1. Zr₅Te₄ (space group #87), -1.5% biaxial strain in the (001) plane: optB86b-vdW density of states within about 0.2 eV of the Fermi level 0.597 states/eV per atom
2. Nb₂W₂C₃ (space group #12): PBEsol volume 11.7 Å³/atom
3. Ba2ScBiPb2O9 (space group Cmmm): PBEsol hole mass (harmonic mean over directions) 1.518 m_e
4. Ta2W3C2N3 (space group Amm2), -4.5% biaxial strain in the (010) plane: PBEsol energy relative to the unstrained cell 128.1 meV/atom, mean in-plane stress, positive in tension -45.03 GPa
5. Al₃In₃N₅Sb (space group #156): PET-MAD-S 1.6 (machine-learned potential) formation energy -0.64 eV/atom
6. InPd6Te (space group P4/mmm): r²SCAN density of states within about 0.2 eV of the Fermi level 0.460 states/eV per atom, shear modulus (Hill average) 44.01 GPa, Young's modulus (Hill average) 120.5 GPa, elastic constant C11 200.9 GPa, elastic constant C12 131.3 GPa, elastic constant C13 131.5 GPa
7. In2AsSb (space group P4/nmm), started as Pmmn: SevenNet-0 (machine-learned potential) energy relative to the P4/nmm structure 0.00 meV/atom
8. PuRb₂Cl₆ (space group #164): PBEsol elastic constant C44 1.61 GPa, largest spin moment on one atom 3.948 μB, Poisson's ratio (Hill average) 0.353, longitudinal speed of sound in a polycrystal 2.242 km/s, transverse speed of sound in a polycrystal 1.068 km/s, elastic Debye temperature 115.6 K
9. IrSeF (space group #156), on the lattice of IrSF: LDA theoretical band gap 1.06 eV
10. InGa2AuP4 (space group P-42m): PET-OMat-S (machine-learned potential) shear modulus (Hill average) 23.16 GPa, Young's modulus (Hill average) 62.64 GPa, elastic constant C11 84.12 GPa, elastic constant C12 57.71 GPa, elastic constant C13 62.99 GPa, elastic constant C33 106.8 GPa
11. C₄H₆ (space group #12): rVV10 theoretical band gap 4.46 eV
12. Ni₅PdFeMn (space group #38): r²SCAN formation energy -0.17 eV/atom